Calculations on the reactant complex of the gas-phase ligand exchange InCl3 + SiH(CH3)3 → InHCl2 + SiCl(CH3)3 (singlet) with ωB97X-D3(BJ) yield a relative entropy at 298 K and 1 bar (vs. separated reactants) of -140.3 J/(mol K), a length of the extra indium-silicon bond connecting the two reaction partners of 3.25 Å, an order of the additional indium-silicon bond between the two reacting species from Mayer analysis of 0.13 and a sum of Hirshfeld charges on the atoms of the first reactant of -0.20 e.